{"compound": "spinel copper thiochromite", "method": "r2SCAN meta-GGA", "imaginary part of the interband dielectric function at 0.5 eV": 36, "imaginary part of the interband dielectric function at 0.75 eV": 8.5, "imaginary part of the interband dielectric function at 1 eV": 3.1, "imaginary part of the interband dielectric function at 1.25 eV": 3.3, "imaginary part of the interband dielectric function at 1.5 eV": 3.4, "imaginary part of the interband dielectric function at 2 eV": 6.3}
{"compound": "hexagonal GaZn2Ag3Mg3", "space_group": "P-62m", "method": "r2SCAN meta-GGA", "imaginary part of the interband dielectric function at 3 eV": 9.7, "imaginary part of the interband dielectric function at 5 eV": 2.6}
{"compound": "monoclinic V5TaC4", "space_group": "C2/m", "method": "r2SCAN meta-GGA", "imaginary part of the interband dielectric function at 3 eV": 16, "imaginary part of the interband dielectric function at 5 eV": 12}
{"compound": "hexagonal In3Au2Ti3", "space_group": "P-62m", "method": "r2SCAN meta-GGA", "imaginary part of the interband dielectric function at 3 eV": 12, "imaginary part of the interband dielectric function at 5 eV": 11}
{"compound": "orthorhombic ScY3", "space_group": "Imm2", "method": "r2SCAN meta-GGA", "imaginary part of the interband dielectric function at 0.5 eV": 27, "imaginary part of the interband dielectric function at 0.75 eV": 29, "imaginary part of the interband dielectric function at 1 eV": 27, "imaginary part of the interband dielectric function at 1.25 eV": 24, "imaginary part of the interband dielectric function at 1.5 eV": 21, "imaginary part of the interband dielectric function at 2 eV": 20}
{"compound": "orthorhombic Os3ScB4", "space_group": "Cmcm", "method": "r2SCAN meta-GGA", "imaginary part of the interband dielectric function at 0.5 eV": 1.7, "imaginary part of the interband dielectric function at 0.75 eV": 3.2, "imaginary part of the interband dielectric function at 1 eV": 4.8, "imaginary part of the interband dielectric function at 1.25 eV": 9.8, "imaginary part of the interband dielectric function at 1.5 eV": 11, "imaginary part of the interband dielectric function at 2 eV": 15}
{"compound": "YPtAu", "space_group": "I4mm", "method": "r2SCAN meta-GGA", "imaginary part of the interband dielectric function at 3 eV": 11, "imaginary part of the interband dielectric function at 5 eV": 13}
{"compound": "monoclinic Cu2NiY2", "space_group": "C2/m", "method": "r2SCAN meta-GGA", "imaginary part of the interband dielectric function at 0.5 eV": 81, "imaginary part of the interband dielectric function at 0.75 eV": 52, "imaginary part of the interband dielectric function at 1 eV": 37, "imaginary part of the interband dielectric function at 1.25 eV": 28, "imaginary part of the interband dielectric function at 1.5 eV": 25, "imaginary part of the interband dielectric function at 2 eV": 17}
{"compound": "Ta2W3Mo2", "space_group": "C2/m", "method": "r2SCAN meta-GGA", "imaginary part of the interband dielectric function at 0.5 eV": 40, "imaginary part of the interband dielectric function at 0.75 eV": 44, "imaginary part of the interband dielectric function at 1 eV": 40, "imaginary part of the interband dielectric function at 1.25 eV": 34, "imaginary part of the interband dielectric function at 1.5 eV": 30, "imaginary part of the interband dielectric function at 2 eV": 24}
{"compound": "tetragonal Ga2AuPdBa", "space_group": "P4/nmm", "method": "r2SCAN meta-GGA", "imaginary part of the interband dielectric function at 3 eV": 5.6, "imaginary part of the interband dielectric function at 5 eV": 5.1}
{"compound": "Sc3ZrPt2", "space_group": "Pmc21", "method": "r2SCAN meta-GGA", "imaginary part of the interband dielectric function at 3 eV": 10, "imaginary part of the interband dielectric function at 5 eV": 11}
{"compound": "tetragonal InRh5Zr2B2", "space_group": "P4/mbm", "method": "r2SCAN meta-GGA", "imaginary part of the interband dielectric function at 3 eV": 16, "imaginary part of the interband dielectric function at 5 eV": 13}
{"compound": "LaScZn10", "space_group": "Pmmm", "method": "r2SCAN meta-GGA", "imaginary part of the interband dielectric function at 0.5 eV": 62, "imaginary part of the interband dielectric function at 0.75 eV": 36, "imaginary part of the interband dielectric function at 1 eV": 28, "imaginary part of the interband dielectric function at 1.25 eV": 27, "imaginary part of the interband dielectric function at 1.5 eV": 28, "imaginary part of the interband dielectric function at 2 eV": 26}
{"compound": "rock-salt terbium arsenide", "method": "r2SCAN meta-GGA", "imaginary part of the interband dielectric function at 3 eV": 9.3, "imaginary part of the interband dielectric function at 5 eV": 9.4}
{"compound": "Cr2CoNi", "space_group": "Pmmm", "method": "r2SCAN meta-GGA", "imaginary part of the interband dielectric function at 3 eV": 25, "imaginary part of the interband dielectric function at 5 eV": 6.8}
{"compound": "orthorhombic NiDyGe2", "space_group": "Immm", "method": "r2SCAN meta-GGA", "imaginary part of the interband dielectric function at 0.5 eV": 45, "imaginary part of the interband dielectric function at 0.75 eV": 23, "imaginary part of the interband dielectric function at 1 eV": 22, "imaginary part of the interband dielectric function at 1.25 eV": 24, "imaginary part of the interband dielectric function at 1.5 eV": 23, "imaginary part of the interband dielectric function at 2 eV": 19}